First-principles data

rhombohedral Sc₄HfAl₂ (11-20) surface in R-3m, rhombohedral, t_film = 9.6 Å by SevenNet-l3i5 (machine-learned potential) => surface formation energy 1.05 J/m2